{"compound": "SnS (stannous sulfide)", "space_group": "P6_3/mmc, No. 194", "system": "under 1.5 GPa", "method": "RPA@r2SCAN", "remark": "doubtful: it includes the strain energy of another functional's geometry", "enthalpy relative to the rock-salt phase [meV per atom]": 86.91}